Task: estimate the r2SCAN+rVV10 result for the reaction MeSH → SMe* + H* (by S-H scission; MeSH = methanethiol) on bare Ru(0001) surface (1.01 nm² of surface per supercell) (remark: not checked against measurements).
Answer: reaction energy (from the separated reactants to the adsorbed products) -3.22 eV